Simulation summary

When WMo3S8 (space group Imm2) (+3.6% shear strain between [100] and [001]) is calculated with GFN1-xTB (tight binding) (remark: doubtful: it relaxed to a cell whose proportions differ from the given one's by over 8%), the hole effective mass mh* harmonically averaged over directions is 0.953 m_0, the strain energy is 4.315 meV per atom and the shear stress τ is 2.183 GPa.